Simulation summary

rhombohedral LaAlO3 in R-3c, Ca on La's site next to interstitial H, in its lowest form at each charge
functional: HSE06
remark: rough, as the host's stress is far from linear; the pair may not be bound; it may have changed its form; not checked against measurements
CTL (0/-2) from the valence band edge at -1% strain, [100] uniaxial loading, most favourable orientation: 4.499 eV
CTL (0/-2) from the valence band edge at +1% strain, [100] uniaxial loading, most favourable orientation: 4.510 eV